DFT results

Pb2TeS (space group P4/mmm)
functional: MACE-MPA-0 (machine-learned potential)
elastic Debye temperature: 175.0 K

tetragonal HfTiN2 (space group No. 123)
functional: SevenNet-l3i5 (machine-learned potential)
elastic Debye temperature: 551.8 K

monoclinic Ga2AlInAs2Bi2 (space group No. 6)
functional: PET-MAD-S 1.6 (machine-learned potential)
elastic Debye temperature: 229.7 K

monoclinic zinc tin trioxide (space group No. 12)
functional: PBEsol
elastic Debye temperature: 321.6 K